{"formula": "α-quartz silica", "case": "pair made of a carbon-for-silicon substitution and interstitial copper, charge +2, spin 1/2, about C1 symmetry, nucleus: O with 2 Si at 1.62 to 1.64 Å, 2.49 Å from the atom with the most spin", "xc": "hybrid DFT (HSE06)", "site-projected net spin of p character (PAW sphere) [electrons]": 0.006}
{"formula": "thermal atomic layer deposition of rhodium on Rh(111) using CpRh(C2H4)2 followed by CH3CH2I and then H2", "case": "doses: 10 Pa for 2 s then 100 Pa for 10 s then 100 Pa for 10 s, with 5 s purges", "xc": "a mean-field microkinetic model on r2SCAN+rVV10//rev-vdW-DF2 (worse than guessing on published processes)", "remark": "this model missed its lab check; the model has no sink for the precursor's carbon, so any that stays limits growth; no sign that the precursor is stable; the slab's lower magnetic state isn't used", "atomic layer deposition window, upper temperature (scanned 50–400 °C) [°C]": 400}
{"formula": "gas-phase electron-impact dissociative ionization VOCl2 + e⁻ → O⁺ + VCl2 + 2e⁻", "xc": "B2GP-PLYP-D3(BJ)//ωB97X-D3(BJ)", "remark": "not checked against measurements", "thermochemical reaction threshold ΔE(0 K) [eV]": 19.81}
{"formula": "Si2N2O with an amorphous structure", "case": "one H2 molecule, bottleneck in one glass cell, ring composition 5 Si + 5 N, center-to-nearest-atom distance 2.09 Å in the unperturbed host, shortest contact r(H···O) = 2.21 Å", "xc": "r2SCAN+rVV10", "remark": "a learned potential made the glass", "hop length d over the migration barrier [Å]": 4.0, "net displacement of the most displaced host atom in the barrier-crossing event [Å]": 0.3, "single-jump Ea from the less stable side (coarser settings) [eV]": 0.24, "single-hop migration barrier from the deeper site (coarser settings) [eV]": 0.93}
{"formula": "polar Pca2₁ Hf0.5Zr0.5O2 containing Al on 6.25% of cation sites together with compensating O-site vacancies on 1.56% of O sites", "case": "epitaxially strained to the (001) plane of the polar phase at -2% biaxial strain, in its own lowest-energy orientation, single Hf15Zr15Al2O63 SQS", "xc": "HSE06 on r2SCAN+rVV10 geometries", "remark": "not checked against measurements", "energy relative to the polar orthorhombic Pca2_1 film [meV per formula unit]": -23.4}
{"formula": "monoclinic arsenic triselenide", "sg": "P21/c, no. 14", "case": "molybdenum-for-arsenic substitution, 4e position, CN = 3 (Se), average neighbour distance 2.43 Å", "xc": "DD-RSH-CAM", "nearest-neighbour Mo–Se distance, charge state -1 [Å]": 2.48, "distance of the Mo atom from the lattice site, charge -1 [Å]": 0.73}
{"formula": "clean (110) surface of tungsten", "case": "MoCl5 adsorbed on a full inhibitor layer of 1,2-ethanedithiol (bound by ethanedithiol → C2H4* + 2 S* + H2; 2.0 per nm²), less one molecule per cell,, A = 1.48 nm², P = 10 Pa", "xc": "transition-state theory on r2SCAN+rVV10", "remark": "not checked against measurements; the inhibitors move aside, over an unknown barrier; with estimated vibrations", "lg θeq for molecular adsorption at 400 °C, with no reactions considered": 0.0}
{"formula": "interstitial O in amorphous In-Ga-Zn oxide (In:Ga:Zn = 3:1:2)", "case": "charge -2, as an oxide ion, with O bonded to Ga at 1.79 Å, In at 2.12 Å, Zn at 2.13 Å", "xc": "DFT (r2SCAN)", "remark": "a learned potential made the glass", "largest harmonic vibrational wavenumber with only the defect atoms free to move [cm^-1]": 702, "atoms-in-molecules (AIM) charge on that oxygen atom [e]": -1.30}
{"formula": "a-InGaZnO4 at a low density of 5.53 g/cm³", "case": "In atom (with a share of the trapped electrons; neighbours O at 2.15, 2.16, 2.21 and 2.23 Å; nearest metal In at 2.89 Å; 2.04 Å from the defect) at an O vacancy (charge 0; the missing O was bonded to 2 In and 1 Ga; nearest metals In at 1.9 Å, In at 2.0 Å, Ga at 2.9 Å, Zn at 3.9 Å and Zn at 4.0 Å)", "xc": "HSE06 on r2SCAN geometries", "remark": "such values missed their lab check, which had only other elements; a learned potential made the glass", "¹¹⁵In NMR quadrupolar coupling parameter C_Q [MHz]": 235, "quadrupolar asymmetry parameter ηQ": 0.73}
{"formula": "baddeleyite-type hafnium oxide", "case": "gold-for-hafnium substitution, charge 0, spin 1/2, about C1 symmetry, nucleus: O with 1 Au at 1.98 Å and 2 Hf at 2.09 to 2.13 Å, 2.77 Å from the atom with the most spin", "xc": "DD-PBE0 on HSE06 geometries", "remark": "this charge is never the stable one", "isotropic hyperfine parameter a for ¹⁷O [MHz]": -5.47, "axial component of the ¹⁷O hyperfine tensor, (A∥ − A_iso)/2 [MHz]": -3.41, "nuclear quadrupole coupling constant of ¹⁷O [MHz]": -7.34, "integrated spin magnetization in the atom's Voronoi volume [electrons]": 0.018}
{"formula": "S at the coincidence interface of Cu(111) with Ta-terminated trigonal Ta2N(0001)", "case": "one solute atom per 0.72 nm², matched at 13:9 surface cells, rotated by 13.9°, Ta2N strained by -1.2% and -1.2%", "xc": "DFT-PBEsol", "remark": "the same calculation in r2SCAN missed its lab check; an idealized interface, with no sites tried inside the Ta2N; the conductor would break within itself first", "solute-induced change in the work of separation per solute atom in the Rice-Wang model, solute on the Cu side after fracture (negative = embrittling) [eV]": -1.15}
{"formula": "supported Ru6 cluster on the bare (10-10) facet of ZnO in the wurtzite (B4) structure", "case": "putative global minimum, unreacted with the surface", "xc": "DFT-PBEsol", "remark": "the same calculation in r2SCAN+rVV10 missed its lab check", "E_f/atom, referenced to the bulk metal [eV]": 2.32, "binding energy per atom relative to free atoms (positive = bound) [eV]": 5.45, "dissociation energy into adsorbed 3-atom and 3-atom clusters [eV]": 5.69}
{"formula": "ordered Hf0.5Zr0.5O2", "sg": "Pc, no. 7", "case": "oxygen interstitial, polar orthorhombic phase, Hf and Zr in alternate (001) planes, charge -2, atom: O with 3 Zr at 2.09 to 2.85 Å, 1 Hf at 2.10 Å and 6 O at 2.30 to 2.70 Å, part of the defect", "xc": "DFT (r2SCAN)", "ground-state partial charge on oxygen from Bader analysis [e]": -1.26}
{"formula": "amorphous multicomponent oxide with In, Ga and Zn cations in a mole ratio of 1:1:2", "case": "Zn atom (bonded to 4 O; to 5 O without the defect; 3.86 Å from the defect) at an O vacancy (charge +2; the missing O was bonded to 1 In, 1 Ga and 2 Zn; nearest metals Zn at 1.8 Å, In at 2.3 Å, Zn at 2.5 Å, Zn at 3.0 Å and Ga at 3.1 Å)", "xc": "DFT (r2SCAN)", "remark": "not checked against measurements; a learned potential made the glass; includes a lasting rearrangement of the glass; without the cell's charged background, about 0.2 eV higher per unit of positive charge; with the core hole its sign may differ", "Zn 1s binding energy shift in the initial-state approximation, relative to the Zn mean in the pristine film [eV]": 0.05, "initial-state ΔBE(Zn 1s) vs. the same atom without the defect [eV]": 0.25}
{"formula": "bulk solid SbI3", "case": "2 formula units per primitive cell of the R-3 molecular crystal", "xc": "rev-vdW-DF2", "remark": "this method missed its lab check on differences between like compounds; the crystal's bond lengths may be wrong, to judge by measurements; the molecule's bonding changes as it leaves the crystal; this functional's sublimation energies depend on the pseudopotentials", "electronic sublimation energy (no vibrational corrections) [kJ/mol]": 127.7, "heat of sublimation at 298 K [kJ/mol]": 122.9, "crystal dissociation energy into unrelaxed monomers [kJ/mol]": 215.3, "energy change on relaxing an isolated molecule from its crystal geometry [kJ/mol]": -87.6}
{"formula": "reaction 2 Ru(dmbd)(CO)3(g) + 9 SiH2Cl2(g) → Ru2Si3(s) + 6 SiHCl3(g) + 4 CH3CCH(g) + 6 CO(g) + 8 H2(g)", "case": "dmbd: 2,3-dimethylbutadiene", "xc": "r2SCAN+rVV10//rev-vdW-DF2", "remark": "this method missed its lab check, putting depositions too far uphill", "ΔEel for the reaction [eV]": 10.44, "thermodynamic driving force as ΔG of reaction at 200 °C, each gas at 1 bar [eV]": 0.89, "thermodynamic driving force as ΔG of reaction at 300 °C, each gas at 1 bar [eV]": -0.82, "thermodynamic driving force as ΔG of reaction at 400 °C, each gas at 1 bar [eV]": -2.54}
{"formula": "the gas-phase dissociative ionization e⁻ + SiCl(NHMe) → SiCl⁺ + NHMe + 2 e⁻", "xc": "r2SCAN-D4//ωB97X-D3(BJ)", "remark": "not checked against measurements", "thermochemical reaction threshold ΔE(0 K) [eV]": 11.55}
{"formula": "rutile-structured TiO2 with Y-for-Ti and Cl-for-O substitutions (2 and 2, respectively, per 8-f.u. supercell)", "case": "lowest arrangement found, stress-free, space group Imma", "xc": "HSE06 on r2SCAN+rVV10 geometries", "remark": "not checked against measurements", "calculated Eg [eV]": 3.59}
{"formula": "inward B diffusion at Ru(0001)", "case": "from the most stable adsorbed state of B to its most stable absorbed state at depth ≤ 2.15 Å, at 1.7 atoms/nm²", "xc": "rev-vdW-DF2 + harmonic transition-state theory", "remark": "not checked against measurements", "base-10 logarithm of the rate constant in s⁻¹ at 200 °C": -6.8, "base-10 logarithm of the rate constant in s⁻¹ at 300 °C": -3.4, "base-10 logarithm of the rate constant in s⁻¹ at 400 °C": -1.0}
{"formula": "surface-fluorinated β-Ga2O3(010), 11.6 F nm⁻²", "case": "ligand transfer F* + Ga(CH3)3 → CH3* + GaF(CH3)2, which hands CH3 to a top Ga atom (originally bonded to 3 F and 2 O), cell area 1.37 nm²", "xc": "ωB97M-V//r2SCAN+rVV10", "remark": "not checked against measurements; the surface is metastable, as it has a lower form", "ΔE from separated reactants to adsorbed products, prior to desorption [eV]": -2.53, "ΔE (separated reactants → separated products, most stable surface structure found) [eV]": -0.32}
{"formula": "Ni(111)/w-GaN(0001)/Ni(111) capacitor in short circuit", "case": "8 cation planes in the film, lattice mismatch taken up by straining the fcc nickel, sharp-interface monodomain model", "xc": "r2SCAN+rVV10", "remark": "not checked against measurements", "lowest eigenvalue of the in-plane strain tensor of the electrode matched to the film (tension positive) [%]": -1.9, "maximum principal strain of the electrode matched to the film (tensile positive) [%]": -1.9}
{"formula": "cubic diamond (carbon)", "case": "substitutional aluminum atom, ground-state structure at each charge state q", "xc": "hybrid DFT (HSE06)", "remark": "a charge isn't stable at this strain", "ε(+1/0) − E_VBM at -2% (001) biaxial strain, lowest-energy orientation [eV]": -0.028, "ε(+1/0) − E_VBM at +2% (001) biaxial strain, lowest-energy orientation [eV]": -0.162, "CTL (+1/0) from the valence band edge at -1% strain, [110] uniaxial loading, most favourable orientation [eV]": -0.013}
{"formula": "decomposition NH2* → NH* + H* over MnP-structured RhSi (011), Si termination, axes b < a < c", "xc": "harmonic transition-state theory on optB88-vdW//rev-vdW-DF2", "remark": "the same calculation in rev-vdW-DF2 missed its lab check on barriers", "decadic logarithm of the forward rate coefficient in s⁻¹ at 200 °C": -5.8, "decadic logarithm of the forward rate coefficient in s⁻¹ at 300 °C": -2.6, "decadic logarithm of the forward rate coefficient in s⁻¹ at 400 °C": -0.4, "common logarithm of the rate constant of the back reaction in s⁻¹ per site, at 300 °C and unit coverages": 8.1}
{"formula": "gaseous TeH(OEt)", "case": "name: ethoxohydridotellurium", "xc": "ωB97X-D3(BJ)", "ZPE correction [eV]": 2.099}
{"formula": "amorphous multicomponent oxide with In, Ga and Zn cations in a mole ratio of 2:2:1", "case": "H atom (of a hydroxyl; nearest O at 0.984 and 1.87 Å; its O has Ga at 1.94 Å (which has 4 O), In at 2.23 Å (6 O), In at 2.36 Å (6 O)) at interstitial H (charge -1; as a hydroxyl; nearest metals Ga at 2.6 Å, In at 2.6 Å, Ga at 2.6 Å, In at 2.7 Å and Ga at 3.1 Å)", "xc": "LAK on r2SCAN geometries", "remark": "such values missed their lab check, which had only other elements; a learned potential made the glass; it may ionize in a larger cell; metals trap two of the electrons, and in HSE06 such forms are almost never as stable as charge +1", "²H quadrupolar coupling constant (C_Q) [MHz]": 0.239, "quadrupolar asymmetry parameter ηQ": 0.06}
{"formula": "hydrogenated amorphous carbon (a-C:H) with 36% H (modelled as C96H54)", "case": "reaction C=C + HF → C(F)-CH of one molecule with one C=C bond, at one 1.37 Å bond picked for a low product, with the attacked C bonded to 1 H and 2 C, and the double bond's other C to 3 C at angles of 108° and 127° to the bond", "xc": "r2SCAN on r2SCAN+rVV10 geometries", "remark": "not checked against measurements; the glass is a bond-switching model", "energy of the pre-reaction complex relative to the gas-phase molecule and the bare glass [eV]": -0.27}
{"formula": "gas-phase ligand exchange Rh(acac)(cod) + SiH2Cl2 → Rh(cod)Cl + SiH2ClOC(CH3)(CHC(CH3)(O))", "case": "acac: acetylacetonate, cod: 1,5-cyclooctadiene", "xc": "ωB97M-V//ωB97X-D3(BJ)", "Eckart tunneling correction factor for the highest transition state at 100 °C": 1, "Eckart tunneling correction factor for the highest transition state at 200 °C": 1, "Eckart tunneling correction factor for the highest transition state at 300 °C": 1, "Eckart tunneling correction factor for the highest transition state at 400 °C": 1}
{"formula": "In in place of one Si atom in the top plane of the Ni/Si-terminated NiSi(111) surface", "case": "axes b < a < c", "xc": "r2SCAN+rVV10 on rescaled rev-vdW-DF2 geometries", "remark": "the same calculation in rev-vdW-DF2 missed its lab check on pure metals", "ΔE_sub (In from InH3(g) − 3/2 H2(g), Si to Si(s)) [eV]": -1.98, "E_segr from a like site at 4.9 Å depth to this site (negative if exothermic) [eV]": -1.21}
{"formula": "Si–H bond-breaking reaction of SiH(GeH3)F–H, a cluster model for SiGe, with OH⁻(aq)", "case": "3 extra explicit H2O, [etchant] = 1 M, associative pathway", "xc": "r2SCAN-D4/SMD//B3LYP-D4", "remark": "this method missed its lab check", "Gibbs energy change ΔG for forming the prereaction complex from the separated reactants at 25 °C [kJ/mol]": 32.2, "Gibbs energy change from the separated reactants to the first intermediate (adduct) at 25 °C [kJ/mol]": -19.4, "free energy of intermediate 2, with the bond cleaved and a new group on the centre, relative to the isolated reactants at 25 °C [kJ/mol]": 3.8, "relative Gibbs energy of the post-reaction complex (25 °C, separated reactants as zero) [kJ/mol]": -104.1}
{"formula": "pristine (110) facet of Mo", "case": "ordered monolayer of the thiol C6H6S (R-SH → RS* + ½ H2, R = phenyl), molecules packed at 4.77 per nm², 2 to a cell", "xc": "r2SCAN+rVV10 on rev-vdW-DF2 geometries", "remark": "not checked against measurements", "SAM formation energy per molecule vs the unfunctionalized surface and gas-phase precursor (negative if exothermic) [eV]": -2.96, "work function of the bare surface [eV]": 4.76}
{"formula": "bulk solid phase of MgF2", "sg": "P42/mnm", "case": "etch reaction MgF2(s) + 2 Hhfac(g) → Mg(hfac)2(g) + 2 HF(g)", "xc": "ωB97M-V//r2SCAN+rVV10", "remark": "only r2SCAN+rVV10 has a lab check's verdict", "energy of the overall reaction per atom removed [eV]": 2.30}
{"formula": "the reactant complex of the gas-phase reaction Ru(chd)(CO)2 + C6H5OH → RuH(OC6H5)(chd)(CO)2", "case": "singlet; second reactant: a molecular model of a phenolic hydroxyl; surface modeled: an oxidised carbon mask, or a resist; chd: 1,3-cyclohexadiene", "xc": "ωB97X-D3(BJ)", "entropy relative to the separated reactants at 298 K and 1 bar [J/(mol K)]": -185.9, "d(Ru–C) of the shorter extra bond linking the two reactants [Å]": 2.54, "bond order (Mayer) of the shorter extra ruthenium–carbon bond joining the two reactants": 0.22, "length of the longer additional bond between the reactants (Ru-C) [Å]": 2.74, "Mayer bond order of the longer additional Ru-C bond between the two reactants": 0.15, "Hirshfeld fragment charge (first reactant) [e]": -0.10}